DFT results

Within one-shot HSE06 on r2SCAN+rVV10 orbitals and geometries, a free-standing (100) slab of monoclinic (P21/c) HfO<sub>2</sub> with 5 cation layers (adsorbate-free) (remark: not checked against measurements; the k-mesh can miss a band edge) is found to have a higher of the two faces' vacuum levels minus the valence band edge energy of 8.30 eV, an ionization potential (IP) at the face with the lower vacuum level of 8.04 eV, an E<sub>EA</sub> on the high-vacuum-level side of the film of 2.87 eV, an electron affinity of the surface with the lower vacuum level of 2.62 eV and a computed VBM–CBM gap (counting any surface states) of 5.42 eV.
an unsupported (001) nanosheet comprising 6 cationic layers of orthorhombic Pca21-ZrO<sub>2</sub> (bulk P ∥ c, 2 NH<sub>3</sub>/face taken up in a 27 Å² cell, P+ and P− faces as cut) was studied in HSE06 on r2SCAN+rVV10 geometries (remark: not checked against measurements; the film left that phase as it relaxed, and what it became depends on the search; sensitive to the arrangement of H; the k-mesh can miss a band edge), where its ionization energy at the positive polar face equals 4.44 eV and its ionisation energy I of the surface with negative bound charge equals 5.69 eV.
Within r2SCAN+rVV10, a free-standing (111) slab of monoclinic (P21/c) Hf<sub>0.5</sub>Zr<sub>0.5</sub>O<sub>2</sub> with 8 cation layers (alternating Hf/Zr layers, 4 substitution(s) of 2 F for one O per 49 Å² cell on each side) (remark: not checked against measurements; the k-mesh can miss a band edge) is found to have a higher of the two faces' vacuum levels minus the valence band edge energy of 9.90 eV, an ionization potential (IP) at the face with the lower vacuum level of 9.88 eV, an E<sub>EA</sub> on the high-vacuum-level side of the film of 5.57 eV, an electron affinity of the surface with the lower vacuum level of 5.55 eV and a computed VBM–CBM gap (counting any surface states) of 4.33 eV.